Formula	Symmetry	System	Theory	Remark	Electronic density of states near the Fermi level (within about 0.2 eV) [states/eV per atom]
PtNiZn3	C2/c	(001) surface, 4.3 Å film	vdW-DF-cx	doubtful	0.493